DFT results

| formula | symmetry | system | functional | remark | result |
|---|---|---|---|---|---|
| baddeleyite (ZrO₂) | - | complex formed by hafnium replacing zirconium and nitrogen replacing oxygen, q = -1, 4-fold coordinated O site, host O–Zr bond lengths 2.15–2.27 Å | r2SCAN | - | q_Bader(Zr) for one atom 3.0 Å from the defect center 2.60 e; 2-atom average of the O net atomic charge (Bader) at 3.2 Å from the defect center -1.31 e; 2-atom average of the O net atomic charge (Bader) at 3.5 Å from the defect center -1.35 e; q_Bader(O) for one atom 4.2 Å from the defect center -1.30 e; q_Bader(O) for one atom 4.3 Å from the defect center -1.31 e; q_Bader(O) for one atom 4.7 Å from the defect center -1.30 e |
| zincblende GaAs | - | tungsten replacing gallium, spin-polarized, total moment 2 μB at charge state +1 and 1 μB at charge state 0 | r2SCAN | the spin is unsure; such barriers missed their lab check, and real ones can be far lower | Marcus barrier for electron capture in charge state +1 0.07 eV; classical thermal barrier for hole capture from the 1D configuration-coordinate model, starting charge state 0 2.10 eV; activation barrier for capture of a hole at charge 0, Marcus model 1.85 eV |
| H₃O⁺-assisted cleavage of the Si–O bond by H₃PO₄ in water for the Si(OSiH₃)₂F-OSiH₃ cluster model of SiO₂ | - | reactants plus 3 explicit H2O, preformed etchant complex conc. 1 M, associative mechanism | LC-ωPBE-D3(BJ)/SMD//B3LYP-D4 | this method missed its lab check | free energy of the product complex with respect to the isolated reactants at 25 °C 39.5 kJ mol⁻¹ |
| aqueous [Pb(HSO4)(H2O)5]⁺ | - | roughly octahedral, singlet, ligand bound by 1 sulfuryl O, protonated at sulfuryl O; ligand, in any protonation state: sulfate | ωB97M-V/SMD//B3LYP-D4 with no outer waters | - | HOMO energy -10.481 eV; LUMO energy (may be a diffuse state) 0.502 eV; implicit-solvent free energy of solvation -507.9 kJ mol⁻¹; electric dipole moment with respect to the center of mass 22.88 D |
| a-GaZnO (Ga:Zn = 1:2) | - | Zn atom (bonded to 4 O at 1.90 to 2.04 Å), quenched sample no. 3, free of defects | LAK on r2SCAN geometries | such values missed their lab check; a learned potential made the glass | ⁶⁷Zn quadrupolar coupling constant C_Q -14.9 MHz |
| TaF₅ + GeH₄ → TaHF₄ + GeH₃F ligand-exchange transition state in the gas phase | - | singlet reaction channel | ωB97X-D3(BJ) | - | unsigned imaginary frequency νi 238 cm-1; r(Ta–Ge) for the extra bond linking the two reactants 3.18 Å; Ta-Ge Mayer bond order (extra bond between the reactants) 0.16; total Hirshfeld charge of the reactant 1 fragment -0.15 e |
| reaction Rh(C2H4)2(Cp)* + O* → Rh(C2H4)2* + cyclo[CH(O)CHCHCHCH]* on Rh(111) precovered with 5.1 O per nm² | - | simulation cell of 1.57 nm² in the surface plane | optB88-vdW//rev-vdW-DF2 | the same calculation in rev-vdW-DF2 missed its lab check on clean surfaces' barriers; only an estimate, as no saddle converged | barrier height from the separately adsorbed reactants 1.45 eV |
| Hf₀.₇₅Zr₀.₂₅O₂:Ba (Pca2₁, 6.25% cation-site substitution, 3.12% of O sites vacant for charge balance) | - | stress-free, Hf₂₃Zr₇Ba₂O₆₂ SQS supercell, one configuration | r2SCAN+rVV10 | - | mass density ρ 9.190 g/cc; ω_eff of the polar phonons 297 cm-1 |
| a-GaZnO (Ga:Zn = 1:5) | - | Zn atom (bonded to 4 O; 3.12 Å from the defect) at interstitial H (charge -1; as H on metal; nearest metals Zn at 1.6 Å, Ga at 2.6 Å, Zn at 2.7 Å, Zn at 3.0 Å and Ga at 3.0 Å) | r2SCAN | not checked against measurements; a learned potential made the glass; usually not the lowest form at this charge; includes a lasting rearrangement of the glass; without the cell's charged background, about 0.2 eV higher per unit of positive charge; with the core hole its sign may differ | initial-state chemical shift of the Zn 1s binding energy from its mean in the defect-free film 0.21 eV; initial-state Zn 1s core-level binding energy shift relative to the same atom in the defect-free structure 0.06 eV |
| an N dangling bond (backed by two Si) with S in place of the N near the interface of Si3N4 on Si(001) | - | 4.1 Å into the amorphous Si3N4 from interface 2 | HISS | one site in one model; shallow levels aren't counted | stable charge state throughout the Si band gap 0.00 e |
| subsurface interstitial H under the Mo(111) surface | - | the most weakly bound atom of an adsorbed layer of 9.7 H atoms/nm² (5 per cell), with the others left on the surface, most stable site 2.15 to 4.3 Å deep | rev-vdW-DF2 | - | frequency ν of the softest of the three localized H modes with the host held fixed 1037 cm-1; intermediate frequency among the three frozen-host vibrational modes of the hydrogen atom 1471 cm-1; highest of three vibrational eigenfrequencies with only the H atom free to move 1530 cm-1 |
| formation of 2 H* from surface-bound H₂ on the (0001) facet of Ru with NH already adsorbed at an areal density of 9.8 nm⁻² | - | simulation cell of 1.02 nm² in the surface plane | harmonic transition-state theory on rev-vdW-DF2 | this method missed its lab check on clean surfaces' barriers; the layer rearranges into a higher form than its reference, and a lower one may exist; getting through the layer probably has a higher barrier | base-10 logarithm of the forward reaction rate constant in s⁻¹ at 200 °C 10.4; base-10 logarithm of the forward reaction rate constant in s⁻¹ at 300 °C 10.5; base-10 logarithm of the forward reaction rate constant in s⁻¹ at 400 °C 10.5; common logarithm of the rate constant of the back reaction in s⁻¹ per site, at 300 °C and unit coverages 10.2; log10 γ (reaction probability per gas-phase collision with the surface, no blocking by the layer, 300 °C) -2.1 |
| amorphous In-Ga-Zn oxide (In:Ga:Zn = 4:2:3) | - | Zn atom (bonded to 4 O; 3.61 Å from the defect) at an O vacancy (charge +2; the missing O was bonded to 2 In, 1 Ga and 1 Zn; nearest metals In at 2.1 Å, Zn at 2.3 Å, Ga at 2.5 Å, In at 2.7 Å and In at 3.4 Å) | r2SCAN | not checked against measurements; a learned potential made the glass; without the cell's charged background, about 0.2 eV higher per unit of positive charge; with the core hole its sign may differ | initial-state chemical shift of the Zn 1s binding energy from its mean in the defect-free film 0.16 eV; initial-state Zn 1s core-level binding energy shift relative to the same atom in the defect-free structure 0.03 eV |
| reaction Ir(Me-amd)(CO)2* → Ir(CO)2* + Me-amd* on Ir(111) precovered with 5.6 CO per nm² | - | 1.61 nm² cell, Me-amd: N,N'-dimethylacetamidinate | RPBE//rev-vdW-DF2 | a lower path may have been missed; DFT didn't follow the whole path | ETS relative to the gas-phase reactant 1.79 eV |
| AlAs | F4̄3m, No. 216 | full screw dislocation, Burgers vector 1/2⟨110⟩, line along ⟨110⟩, core structure: shuffle set, in the middle of a six-membered ring, dipole array with cores 20 Å apart | r2SCAN | not checked against measurements | smallest Al-As bond distance in the core region 2.39 Å; max. Al-As bond length (dislocation core) 2.67 Å |
| Sc,V co-doped antipolar orthorhombic Pbca Hf₀.₅Zr₀.₅O₂ with 9.38% Sc and 9.38% V on the cation sites | - | stress-free, Hf₁₃Zr₁₃Sc₃V₃O₆₄ SQS supercell, one configuration | r2SCAN+rVV10 | - | cell volume per cation 32.55 Å^3 |
| pristine Ta(110) | - | ordered monolayer of the alcohol C18H38O (R-OH → RO* + ½ H2, R = octadecyl), surface density 4.35 molecules per nm², 1 in each cell | rev-vdW-DF2 | - | number of gauche defects in the tails 0 per cell; average number of molecule–surface bonds 3 per molecule; average adsorbate–substrate bond length d(O–Ta) 2.23 Å |
| o-HfO₂ | Pca2₁, No. 29 | complex formed by tantalum replacing hafnium and zirconium replacing hafnium, charge -1, spin 1, about C1 symmetry, nucleus: O with 1 Hf at 2.01 Å, 1 Zr at 2.08 Å and 1 Ta at 2.16 Å, 2.16 Å from the atom with the most spin | r2SCAN on HSE06 geometries | the electron may be partly the host's own | nuclear quadrupole coupling constant of ¹⁷O 1.72 MHz; spin density integrated over the atom's Voronoi cell 0.068 electrons |
| CuCl₂ surface with (001) orientation | - | reaction Cu(CH3COO)2* → Cu vacancy + Cu(CH3COO)2(g) at a top Cu atom (originally bonded to 4 Cl), lateral cell area of 1.67 nm² | rev-vdW-DF2//r2SCAN+rVV10 | not checked against measurements; a lower magnetic state may exist; its electronic state is in doubt | ΔE_des of the etch product 1.94 eV |
| densified glassy SiO₂ | - | reaction Si-O + NH3 → Si-NH2 + H-O of one molecule with one Si-O bond, transition state for attack on a representative 1.62 Å Si–O bond, attacked Si coordinated by 4 O, leaving O by 2 Si at 125° to that bond | r2SCAN+rVV10 | the glass is a bond-switching model; a higher saddle may lie on the way | net atomic charge on the attacked Si (Bader) 3.22 e; QTAIM charge of the leaving O atom -1.48 e; q_Bader(N of the molecule) -1.57 e; net atomic charge of the transferred H from Bader analysis 0.57 e |
| MoC | P6̄m2, No. 187 | vacancy-assisted zinc migration, on the Mo sublattice, in a pair with one Mo vacancy | RPBE on r2SCAN geometries | not checked against measurements; the host rearranges differently round the pair and the lone vacancy | Eb(solute–vacancy), with Eb > 0 for attraction 0.57 eV |
| P21/c HfO₂ with 6.25% of the cations replaced by Y and 3.12% by W | - | stress-free, Hf₂₉Y₂WO₆₄ SQS supercell, one configuration | HSE06 | not checked against measurements | calculated bandgap energy (counting any defect levels) 3.94 eV |
| ZrHfO₄ | Pc, No. 7 | tantalum replacing hafnium, spin-polarized, total moment 2 μB at charge state -1 and 1 μB at charge state -2 | r2SCAN | one charge is never the lowest (negative U); from an extrapolated curve; such barriers missed their lab check, and real ones can be far lower | classical barrier to electron trapping by the defect in charge state -1, from configuration-coordinate curves 0.55 eV; Marcus barrier for electron capture in charge state -1 0.35 eV |
| C | Fd-3m | Be on C's site next to Si on C's site, in its lowest form at each charge | r2SCAN | - | (0/-1) CTL above the VBM 3.25 eV; pressure coefficient of the (0/-1) transition level relative to the valence band maximum 16 meV/GPa; linear pressure coefficient of E_CBM − ε(0/-1) -11 meV/GPa |
| borosilicate glass (Si₃₀B₈O₇₂ model, Si:B = 15:4) | - | reaction Si-O + NH3 → Si-NH2 + H-O of one molecule with one Si-O bond, a single typical 1.61 Å bond between the attacked Si (bound to 4 O) and the leaving O (bound to 2 Si, bond angle 153°) | r2SCAN+rVV10 | not checked against measurements; the glass is a bond-switching model; other bonds change too | energy of the pre-reaction complex relative to the gas-phase molecule and the bare glass -0.67 eV |
| near-interfacial H_i defect in the a-Al₂O₃/single-layer MoS₂ heterostructure | - | 0.3 Å into monolayer MoS₂ from interface 2, bonded to 1 O in charge state +1 and to 1 S in charge state -1 | HISS | one site in one model; shallow levels aren't counted; includes a wider rearrangement of the stack; its depth differs with its charge | thermodynamically stable charge state over the entire 1L-MoS₂ band gap 1 e |
| a 5-atom Bi cluster on monolayer 1T-SnS2 | - | lowest form found, unreacted with the surface | PBEsol | the same calculation in r2SCAN+rVV10 missed its lab check | average energy per atom needed to remove all atoms of the cluster from the surface to vacuum as free atoms 2.53 eV; binding energy relative to separate adsorbed clusters of 3 and 2 atoms (positive if bound) 2.05 eV |
| ZnEt2 adsorbed on fluorinated hexagonal La2O3(0001), with 15.0 F per nm² | - | adsorbed as the whole molecule, 0.83 per square nanometre | r2SCAN+rVV10 | one of several forms of this termination; the surface is metastable, as it has a lower form | energy cost of deforming the surface to its adsorbed geometry 0.10 eV; adsorbate strain energy (distortion/interaction analysis) 0.12 eV; interaction term of the adsorption energy, with adsorbate and surface in their deformed geometries -0.97 eV; nonlocal dispersion contribution to the adsorption energy -0.40 eV |
| intermediate for aqueous cleavage of the Ga-N bond in the GaF₂(H₂O)-NHGa(OH)₂(H₂O) cluster model of GaN by HF in the presence of H₃O⁺ | - | 3 further explicit waters, etchant at 1 mol/L, its parts already together, a path on which the metal first binds the new group; at this point: with the bond whole and a new group other than water on the metal | ωB97M-V/SMD//B3LYP-D4 | - | Wiberg bond index (WBI) for the Ga-N bond to the departing group 0.53; central Ga atomic charge (IAO) 1.42 e; q_IAO(leaving N) -0.95 e |
| restructured form of amorphous InGaZnO₄ with OH, subsequently with OH swapped for Br at 0.9/nm² | - | recoil ejection of Br from the surface, Br recoil perpendicular to and away from the surface, outermost site, 1 Br–In surface bond, cell area 1.16 nm², 0 K | r2SCAN | a learned potential made the glass | Br–In bond length to the surface before the recoil 2.57 Å; Bader charge on the kicked Br atom before the kick -0.60 e; mean Bader charge on the bonded In neighbors before the kick 1.86 e |
| the aqueous conversion of [Mg(C6H6O7)(H2O)3] (octahedral, singlet, ligand bound by 1 alcohol OH and 2 carboxyl O, protonated at carboxyl O and coordinated alcohol O) to [Mg(C6H6O7)(H2O)5] (octahedral, singlet, ligand bound by 1 carboxyl O, protonated at alcohol O and carboxyl O) | - | balanced by liquid water; ligand, in any protonation state: citrate | LC-ωPBE-D3(BJ)/SMD//B3LYP-D4 with no outer waters | not checked against measurements | standard Gibbs energy change (ΔG°, 25 °C) 41.7 kJ mol⁻¹ |
| hydroxylated α-Al2O3(0001), with 15.3 bridging OH per nm² | - | reaction W(CO)6 → W(CO)5* + CO (neutral ligand's displacement), 1.37 nm² cell | transition-state theory on r2SCAN+rVV10 | not checked against measurements; a lower path may exist | log10 of the number of barrier crossings per second per free site from the gas at 1 Torr, 100 °C -15.5; log10 of the number of barrier crossings per second per free site from the gas at 1 Torr, 200 °C -12.0; log10 of the number of barrier crossings per second per free site from the gas at 1 Torr, 300 °C -9.7; log10 of the number of barrier crossings per second per free site from the gas at 1 Torr, 400 °C -8.0; log10 of the rate constant in s⁻¹ from the adsorbed state at 100 °C -8.7; log10 of the rate constant in s⁻¹ from the adsorbed state at 200 °C -4.1 |